Computed values

At the r2SCAN level, a neutral N-site vacancy (site 3 of 3) in monoclinic Hf5N5O2 [C2/m, No. 12] (36-atom supercell, elemental reference states) (remark: doubtful: it includes the strain energy of another functional's geometry) shows a defect formation energy of 4.10 eV.
At the LDA level, a neutral Si-site vacancy (site 2 of 3) in rhombohedral Ge7Si3 [R3m, No. 160] (in the silicon-rich limit, using a cell of 30 atoms) (remark: doubtful: it includes the strain energy of another functional's geometry) shows a defect formation energy of 3.00 eV.
According to LDA, a neutral O interstitial defect in trigonal Au2Ag [P-3m1, No. 164] (in the silver-rich limit, using a cell of 27 atoms) (remark: doubtful: it includes the strain energy of another functional's geometry) has a defect formation energy of 0.79 eV.
According to SevenNet-l3i5 (machine-learned potential), neutral In on the Al site (site 1 of 2) in rhombohedral InGaAl2O6 [R3, No. 146] (40-atom supercell, elemental reference states) has a defect formation energy of 4.36 eV.